{"compound": "RbMgMnBr5", "space_group": "C2/c", "method": "r2SCAN+U+rVV10", "electric field gradient (EFG) V_zz at rubidium nuclei [×10²¹ V/m²]": 3.64, "EFG asymmetry parameter η at the Rb site": 0.38, "abs(C_Q) for Rb [MHz]": 11.7, "highest pure quadrupole resonance frequency of rubidium [MHz]": 6.01, "electric field gradient (EFG) V_zz at magnesium nuclei [×10²¹ V/m²]": -1.26, "EFG asymmetry parameter η at the Mg site": 0.65}